Computed values

| formula | symmetry | case | functional | remark | surface energy [J/m^2] |
|---|---|---|---|---|---|
| Ga4AlN2As3 | R3m | (11-20) surface, 3.7 Å film | HSE | doubtful: it includes the strain energy of another functional's geometry | 0.08 |
| Mg4PdAl | I422 | (100) surface, 10.1 Å film | LDA | doubtful: it includes the strain energy of another functional's geometry | 1.01 |
| AlZn2PdPt2Ti3 | Amm2, No. 38 | (010) surface plane, 12.8 Å thick film | r²SCAN+SOC | doubtful: it includes the strain energy of another functional's geometry | 2.27 |
| HT-TiPtGe | Pnma | (001) surface, 11.2 Å film | MACE-MPA-0 (machine-learned potential) | - | 1.75 |
| Mg2IrZn2 | C2/c | (001) surface, 9.9 Å film | PET-OMAD-S (machine-learned potential) | - | 1.32 |
| Ti3SiC | Pnma, No. 62 | (001) surface plane, 5.9 Å thick film | r²SCAN | - | 2.46 |
| Co3RuNb2 | P6_3/mmc, No. 194 | (10-10) surface plane, 4.1 Å thick film | PET-OMat-S (machine-learned potential) | - | 2.51 |
| CuAg | P4/nmm, No. 129 | (100) surface plane, 4.3 Å thick film | vdW-DF-C09 | doubtful: it includes the strain energy of another functional's geometry | 1.84 |
| Al2ZnLa4 | R-3m, No. 166 | (10-11) surface plane, 4.5 Å thick film | HSE | doubtful: it includes the strain energy of another functional's geometry | 0.94 |
| Sn2GaSb | I-42d, No. 122 | (110) surface plane, 9.0 Å thick film | optB88-vdW | doubtful: it includes the strain energy of another functional's geometry | 0.58 |
| PdRbCsSe2 | Imm2, No. 44 | (010) surface plane, 11.4 Å thick film | GGA-PBEsol | - | 0.41 |
| Pd3V | P6_3/mmc, No. 194 | (0001) surface plane, 8.8 Å thick film | WC | doubtful: it includes the strain energy of another functional's geometry | 1.81 |
| Cu2Pt3Co | Pmm2, No. 25 | (110) surface plane, 8.7 Å thick film | HSE | doubtful: it includes the strain energy of another functional's geometry | 1.44 |
| Sn3AsTe2 | C2/m, No. 12 | (001) surface plane, 13.1 Å thick film | r²SCAN | - | 0.18 |
| Ni2PtRu | I-4m2, No. 119 | (100) surface plane, 3.6 Å thick film | MACE-MPA-0 (machine-learned potential) | - | 2.04 |
| Ni2Se3 | R-3c | (0001) surface, 13.0 Å film | PET-OMat-S (machine-learned potential) | - | 0.09 |